First-principles data

[HSE06 on r2SCAN geometries] low-density amorphous InGaZnO4 (4.75 g/cm³), Zn atom (bonded to 4 O; 2.77 Å from the defect) at interstitial H (charge -1; as a hydroxyl; nearest metals In at 2.5 Å, Zn at 2.6 Å, In at 2.8 Å, Zn at 2.8 Å and Zn at 2.8 Å) (remark: such values missed their lab check; a learned potential made the glass; metals trap two of the electrons, and in HSE06 such forms are almost never as stable as charge +1; includes a lasting rearrangement of the glass): ⁶⁷Zn quadrupole coupling C_Q (eQV_zz/h) = -14.6 MHz